HSE gives a (101̄0)-oriented intermetallic Y₃PtGa₃Sn₂ surface (P6̄2m) (6.3 Å thick) (remark: doubtful) a work function Φ of 3.55 eV.